Calculated properties

Compound & Symmetry & System & Theory & Remark & Result \\
\hline
zinc-blende boron monophosphide & F-43m, no. 216 & ruthenium dopant on a boron site, charge +1, no free-carrier scattering, 1e20 defects/cm³ & PBEsol (partly with r2SCAN force constants) + T-matrix and Boltzmann transport & the same calculation in r2SCAN missed its lab check on dopants that give free carriers; from a small supercell, whose images affect the defect strongly & mean phonon-defect scattering rate τ⁻¹ at 1.5 THz from the mass perturbation V$_M$ alone 0.39 ns⁻¹; mean phonon-defect scattering rate τ⁻¹ at 2 THz from the mass perturbation V$_M$ alone 1.5 ns⁻¹; mean phonon-defect scattering rate τ⁻¹ at 3 THz from the mass perturbation V$_M$ alone 14 ns⁻¹; mean phonon-defect scattering rate τ⁻¹ at 4 THz from the mass perturbation V$_M$ alone 160 ns⁻¹; mean phonon-defect scattering rate τ⁻¹ at 6 THz from the mass perturbation V$_M$ alone 120 ns⁻¹; mean phonon-defect scattering rate τ⁻¹ at 8 THz from the mass perturbation V$_M$ alone 72 ns⁻¹ \\
4H-carborundum & - & lithium dopant on a carbon site, 4H polytype, quasi-cubic (k) C site, charge +3, Li relaxed off the site, like an interstitial beside a vacancy, no free-carrier scattering, 1e20 defects/cm³ & PBEsol (partly with r2SCAN force constants) + T-matrix and Boltzmann transport & the same calculation in r2SCAN missed its lab check on dopants that give free carriers; from a small supercell, whose images affect the defect strongly & mean phonon-defect scattering rate τ⁻¹ at 2 THz from the mass perturbation V$_M$ alone 0.0026 ns⁻¹; mean phonon-defect scattering rate τ⁻¹ at 3 THz from the mass perturbation V$_M$ alone 0.013 ns⁻¹; mean phonon-defect scattering rate τ⁻¹ at 4 THz from the mass perturbation V$_M$ alone 0.042 ns⁻¹; mean phonon-defect scattering rate τ⁻¹ at 6 THz from the mass perturbation V$_M$ alone 0.23 ns⁻¹; mean phonon-defect scattering rate τ⁻¹ at 8 THz from the mass perturbation V$_M$ alone 0.92 ns⁻¹; mean phonon-defect scattering rate τ⁻¹ at 12 THz from the mass perturbation V$_M$ alone 1.3 ns⁻¹ \\